At the DFT-r2SCAN level, the (0 1 0) intermetallic LaIrAl surface (space group Pnma) (slab thickness = 8.5 Å) shows an electronic DOS in a window of about ±0.2 eV centered on the Fermi energy of 0.572 states/eV per atom.
According to SG4, the (1 0 0) intermetallic Ti$_{5}$Cr surface (space group Cmmm) (slab thickness = 8.9 Å) has an electronic DOS in a window of about ±0.2 eV centered on the Fermi energy of 1.458 states/eV per atom.
According to DFT-PBEsol, Zr2ZnN (space group Cmcm) has an electronic DOS in a window of about ±0.2 eV centered on the Fermi energy of 0.494 states/eV per atom.
At the DFT-HSE06 level, the (0 1 0) intermetallic Ag$_{3}$Zn$_{3}$Al$_{2}$ surface (space group C2/m) (slab thickness = 6.9 Å) shows an electronic DOS in a window of about ±0.2 eV centered on the Fermi energy of 0.284 states/eV per atom.
According to HISS, the (0 1 0) ordered Sb$_{2}$Se$_{1.5}$Te$_{1.5}$ surface (space group Immm) (slab thickness = 9.1 Å) has an electronic DOS in a window of about ±0.2 eV centered on the Fermi energy of 0.369 states/eV per atom.
According to SCAN+rVV10, the (1 0 0) intermetallic BaAuNiSn$_{2}$ surface (space group P4/nmm) (slab thickness = 4.7 Å) (remark: doubtful) has an electronic DOS in a window of about ±0.2 eV centered on the Fermi energy of 0.439 states/eV per atom.
According to BEEF-vdW, a (001)-oriented film of titanium oxide Ti$_{5}$O$_{2}$ (roughly 8 Å in thickness, outermost Ti sites occupied by Hf) has an electronic DOS in a window of about ±0.2 eV centered on the Fermi energy of 0.859 states/eV per atom.
At the MS0 level, the (1 1 0) intermetallic Nb$_{2}$Ru$_{3}$Al surface (space group P4/mmm) (slab thickness = 4.4 Å) shows an electronic DOS in a window of about ±0.2 eV centered on the Fermi energy of 0.802 states/eV per atom.
At the r2SCAN+rVV10+SOC level, the (1 1 0) intermetallic CaLa$_{2}$Pd surface (space group Pnma) (slab thickness = 9.0 Å) shows an electronic DOS in a window of about ±0.2 eV centered on the Fermi energy of 1.194 states/eV per atom.
At the r2SCAN+rVV10 level, intermetallic Sc$_{4}$Co$_{2}$Cu (space group R$\bar{3}$m) shows an electronic DOS in a window of about ±0.2 eV centered on the Fermi energy of 0.632 states/eV per atom.
According to HSEsol, the (0 1 0) surface plane of calcium yttrium hafnium arsenide Ca$_{3}$YHf$_{2}$As$_{6}$ (space group C2/m) (slab thickness = 5.9 Å) has an electronic DOS in a window of about ±0.2 eV centered on the Fermi energy of 0.285 states/eV per atom.
At the DFT-PBEsol level, intermetallic Zr$_{3}$Fe (space group Cmcm) shows an electronic DOS in a window of about ±0.2 eV centered on the Fermi energy of 1.155 states/eV per atom.